First-principles data

With LDA (SIESTA, on a learned potential's structure, single-ζ), we obtain for a Σ19(331) boundary in copper with sulfur replacing the host atom at the spacious site a specific resistance of 0.948 fΩ m².

With DFT-r2SCAN, we obtain for the Cl-doped Ir Σ9(221) grain boundary (Cl replacing Ir at the open site and at the tight site) a segregation energy per defect of -3.13 eV and an excess volume of 2.11 Å.

Calculations on the Cu Σ13(510) GB with substitutional C at the small-volume site with DFT-r2SCAN yield an excess volume of 0.400 Å and a specific resistance of 0.386 fΩ m².

Calculations on a Σ11(113) grain boundary in Rh with H in hole 1 with HSE06 (VASP, on a learned potential's structure, coarse mesh) yield a segregation energy per defect of -0.13 eV and a boundary energy of 0.41 J/m².

With HSE06 (VASP, unrelaxed), we obtain for silicon contacted by amorphous Co₀.₅₀Si₀.₅₀ (sample 2) with P in place of Si at site 1 of plane 3 (4 neighboring Si atoms) a segregation energy from the bulk of -0.9 eV and a shift of the electron barrier of -0.930 eV.

With BEEF-vdW (VASP, free layers: 2, k points: 12, layers: 6), we obtain for chemisorbed oxygen on Co(0001) with +1% lattice strain a O adsorption energy at 1/4 ML of -2.56 eV and a change in work function at 1/4 ML of 0.78 eV.

Calculations on the a-Ti₀.₅₀(Si,Ge)0.50/Si₀.₅Ge₀.₅ interface with P replacing Ge at site 3 of the amorphous film (1 Ti and 3 Ge neighbours, sample 11) with r2SCAN (VASP, unrelaxed, k points: 4) yield a segregation energy from the bulk of -0.87 eV and a shift of the electron barrier of -0.110 eV.

Calculations on a Ru (202̄1) grain boundary with O at interstitial site 1, substitutional C at the loose site and substitutional S at the tight site with DFT-r2SCAN yield an excess volume of 1.50 Å and a specific resistance of 1.019 fΩ m².

Calculations on the interfacial S hop along Si(III)-O-Si(III) in Si(110)/SiO₂ (model D, site 13, bridge angle 137°) with HSE06 (CP2K, on a learned potential's structure, repeats: 2x1x1) yield a formation energy relative to the atom in crystalline Si of 1.11 eV.

With r2SCAN (our DFT code, on a learned potential's structure, cutoff ev: 520, lead ang: 28, mesh ang: 32, transmission mesh ang: 130), we obtain for the Cl-doped Rh Σ5(210) grain boundary (substitution at the loose site) a specific resistance of 0.672 fΩ m².

Calculations on a (202̄1) GB in Ru with O and C interstitials at sites 1 and 2 respectively with LDA (CP2K, on a learned potential's structure) yield a specific resistance of 0.786 fΩ m².

Calculations on HF attack on (HO)₃Si–OSi(OH)₃ with MP2 (PySCF) yield a reaction energy of -0.032 eV.

Calculations on B for Si in plane 2 (site 4, with 1 Ti and 4 Si as neighbours) at a contact of amorphous Ti0.33Si0.67 on Si, sample 1 with DFT-r2SCAN yield a volume added by the dopant of -13.0 Å³, an energy left once the dopant is taken out of 0.00058 eV and a volume change left once the dopant is taken out, in size of 0.15 Å³.

Calculations on a Σ3(111) grain boundary in Mo with DFT-r2SCAN yield an excess volume of 0.283 Å and a specific resistance of 0.748 fΩ m².

Calculations on a Σ17(530) grain boundary in Mo with O in hole 2 with DFT-r2SCAN yield a segregation energy per defect of -2.39 eV, a boundary energy of 0.75 J/m², an excess volume of 0.466 Å and a specific resistance of 1.071 fΩ m².

With HSE06 with spin–orbit coupling, we obtain for Sb for Si in plane 3 (site 1, with 4 Si as neighbours) at a contact of amorphous Mo0.33Si0.67 on Si, sample 4 a segregation energy from the bulk of -0.95 eV and a shift of the electron barrier of -0.778 eV.

Calculations on a (112̄1)-plane grain boundary in elemental Ru with r2SCAN (CP2K, on a learned potential's structure, mesh ang: 28, transmission mesh ang: 130) yield a specific resistance of 0.414 fΩ m².

With r2SCAN (VASP, relaxed, k points: 3), we obtain for Al replacing Si in atomic plane 1 of the interface between amorphous Ti₀.₅₀Si₀.₅₀ and Si (site 5, coordinated to 2 Ti and 3 Si, wide sample 9) a segregation energy from the bulk of -1.39 eV, a shift of the electron barrier of 0.022 eV and a volume added by the dopant of 10.8 Å³.

Calculations on chemisorbed oxygen on Re(0001) with +6.5% lattice strain with r2SCAN (VASP, four layers) yield a O adsorption energy at 1/4 ML of -4.10 eV.

Calculations on boron moving along the Si(III)-O-Si(IV) bridge (no. 25, bridging angle 153°) at the interface between (001)-oriented silicon and SiO₂ (model B, charge q = +1) with DFT-HSE06 yield a migration barrier of 2.56 eV.

Calculations on O_ads on Rh/Ir(111) capped with one monolayer of Mo with HSE06 (our DFT code, free layers: 3, k points: 12, layers: 6) yield a O adsorption energy at 1/4 ML of -4.26 eV, a O adsorption energy from 1/4 to 1/2 ML of -4.38 eV and a change in work function at 1/4 ML of -0.22 eV.

With DFT-r2SCAN, we obtain for a Σ11(332) GB in Mo with interstitial C at site 3 and substitutional C and O at the expanded and compressed sites, respectively a segregation energy per defect of -0.8 eV, a boundary energy of 0.3 J/m², an excess volume of 1.49 Å and a specific resistance of 1.663 fΩ m².

Calculations on a (213̄0) grain boundary in Ru with interstitial S at site 1 with PET-MAD (a learned potential) yield a segregation energy per defect of -1.71 eV, a boundary energy of 0.61 J/m² and an excess volume of 0.552 Å.

With DFT-r2SCAN, we obtain for a (213̄0) grain boundary in Ru with interstitial O at site 1 a segregation energy per defect of -2.18 eV and an excess volume of 0.423 Å.